FeGa3As4 (P-4m2) | r2SCAN meta-GGA | density ρ: 5.23 g/cc | E_hull (compound itself excluded from the hull): 85 meV atom⁻¹ | cohesive energy (E_coh): 3.36 eV/atom
RuP4 (P21/c), temperature: 600, bands: hse06, carriers: holes, doping: 19 | phonons at Γ and the response to a field (r2SCAN) | DC dielectric constant specified in the AMSET settings: 19.0 | effective polar optical phonon energy ħω_po: 39 meV
La3MgH4 (P4/mmm) | Meep, on r2SCAN | polarization extinction ratio (PER) of the wire grid at 193 nm: 13.0 dB | wire grid polarizer transmission (193 nm): 24 %
Hf2BTe (P63/mmc) | r2SCAN+rVV10 | incompressibility: 133 GPa
MnAl12(111) (Im-3) | r2SCAN meta-GGA | electron work function: 4.26 eV
HfSn2O6 (Pnnm) | r2SCAN meta-GGA | magnetization M: 0.00 μ_B/atom
Ca2Ga2TeO8 (C2/m), temperature: 300 | HSE06 hybrid DFT | BTE-predicted c-direction phonon thermal conductivity κ_ph at 300 K in HSE06: 4.80 W/(m·K)
Gd3Au5O12 (C2/c) | r2SCAN meta-GGA (remark: the magnetic order is undecided) | maximum on-site magnetic moment: 6.87 μB | saturation magnetization: 0.00 T | energy by which FM order is favored over the best competing order: -1.2 meV per magnetic atom
CoPt3 (Pm-3m) | r2SCAN meta-GGA | formation energy: -0.13 eV/atom
Zr3ON(0001) (R-3) | r2SCAN meta-GGA | electron work function: 4.15 eV
HfSnO4 (P21/c) | HSE06 hybrid DFT | calculated lowest direct bandgap: 4.40 eV | calculated SOC-corrected band gap: 4.39 eV
BaCuBSe3 (P21) | HSE06 hybrid DFT | calculated bandgap energy: 2.97 eV
NiMn2F6 (R3) | r2SCAN+U | modulus of rigidity (G): 23 GPa | Young's modulus of elasticity: 60 GPa
Ba5SrFe4Ga2Si3O21 (P2) | r2SCAN+U | maximum on-site magnetic moment: 3.70 μB | saturation magnetization: 0.00 T | energy by which FM order is favored over the best competing order: -117 meV per magnetic atom
CaY3O2N2 (R-3m) | r2SCAN meta-GGA | density ρ: 5.35 g/cc | E_hull (compound itself excluded from the hull): 5 meV atom⁻¹ | cohesive energy (E_coh): 6.32 eV/atom | electronic density of states at the Fermi level N(E_F): 0.13 per eV per atom
PbYBiZrO6 (Pc) | r2SCAN+rVV10 | magnetization M: 0.00 μ_B/atom